* monoclinic Cu₃Te₂O₆F₂ [#12]: r2SCAN+rVV10 electron effective mass 17.00 m₀
* RbLiLa2S4 [Cmcm]: r2SCAN+rVV10 electron effective mass 0.78 m₀
* monoclinic C₄H₂KN₃O [#14]: r2SCAN+rVV10 electron effective mass 8.90 m₀
* C5H6BrNO4S [P21/c]: r2SCAN+rVV10 electron effective mass 12.00 m₀